PBE run on orthorhombic Co2PdPt(110) (space group Pmmm, orthorhombic), 4.4 Å slab finished: magnetic moment per atom = 1.20 μB/atom